compound, symmetry, system, theory, remark, result
Ca2CoSn8, P4/mmm, "neutral Sn-on-Ca antisite (Sn_Ca), 33-atom cell, from the pure elements", vdW-DF3-opt1, doubtful: it includes the strain energy of another functional's geometry, energy of formation 2.20 eV
Sr3AuIn3Ge2, P-62m, "(10-10) surface, 13.0 Å film", BLYP, -, workfunction 1.88 eV
ordered BaSe0.25Te0.75, Cmmm, -, HSEsol, -, hole eff. mass (directional harmonic avg.) 0.416 m₀
Ca6InO8, Fm-3m, "neutral vacant Ca site (Va_Ca), 30-atom cell", r2SCAN, -, average outward breathing displacement of the defect's nearest neighbours 0.141 Å; maximum atomic displacement in the host lattice 0.154 Å
AuCu5Sn5Bi, P1, "neutral Cu-on-Sn antisite (site 2 of 5), 24-atom cell", r2SCAN, -, electronic DOS in a window of about ±0.4 eV centered on the Fermi energy 0.345 states/eV per atom
1:2 ordered perovskite Ba3CaTa2O9, -, "S substituting for O (S_O) (next to 1 Ta), 11.1% S", r2SCANh, -, calculated maximum bandgap in the neighbourhood of the Fermi energy 3.599 eV; calculated occupied-unoccupied gap 3.599 eV
YSc4N5, R-3m, "O substituting for N (O_N) (site 1 of 3), 1 in 15", MACE-MPA-0 (machine-learned potential), -, ΔE_sub -3.50 eV
CdGa4Sb4Se, Cm, "Sn substituting for Sb (Sn_Sb) (site 2 of 4), 1 in 12", HSE06, -, calculated maximum bandgap in the neighbourhood of the Fermi energy 0.361 eV; calculated occupied-unoccupied gap 0.000 eV
Ba3SiO, Pnma, "neutral Cu interstitial, 40-atom cell", PBEsol, doubtful, net μ_spin per cell 0.115 Bohr magnetons; maximum site-projected spin moment 0.006 Bohr magnetons
HfZrAsP, P-6m2, -, PBEsol, -, volume 18.6 A^3/atom
Pt4CuGa, C2/m, "(100) surface, 5.5 Å film", HSE06, -, workfunction 5.67 eV
Hf2CoAu, P21/m, "(010) surface, 6.2 Å film", HSE06, -, workfunction 3.93 eV